DFT results

With DFT (LDA), we obtain for a neutral H interstitial in Pt4Pd4Bi (I4/mmm) (27-atom cell, from the pure elements) (remark: doubtful: it includes the strain energy of another functional's geometry) a formation energy of -0.4 eV.
With DFT (r2SCAN), we obtain for AlBIn2Sb4 (P1, No. 1) a lattice constant a of 4.319 Å, a lattice constant b of 7.541 Å and a lattice constant c of 7.572 Å.
With DFT (r2SCAN), we obtain for neutral antisite P on the Ta sublattice (P_Ta) in As2Nb5P4Ta (P1, No. 1) (48-atom cell, from the pure elements) a formation energy of 4.5 eV.
With hybrid DFT (HSE06), we obtain for a neutral vacancy on the Se sublattice (V_Se) (5-fold site) in AgLaSe3Sr (Cmcm, No. 63) (36-atom cell, from the pure elements) (remark: doubtful: it includes the strain energy of another functional's geometry) a formation energy of 3.4 eV.